Simulation summary

When a surface Cu atom (bonded to 9 Cu, and to 2 O and Ru of the adsorbate; 0.2 Å below the adsorbate-free surface's top heavy atom) beside the adsorbed product of the step RuO4 → RuO3* + O* on uncovered (111) face of copper (coverage 1.14 × 10¹⁴ cm⁻²) is calculated with RPBE ΔSCF on r²SCAN+rVV10 geometries (remark: its lab check passed, but had no case like this; the product may have lower forms), the E<sub>B</sub>(Cu 2p3/2) (E<sub>F</sub> = 0, calibrated to one experimental line) is 932.64 eV and the binding energy offset of the copper 2p3/2 photoemission peak from the substrate's own peak is -0.17 eV.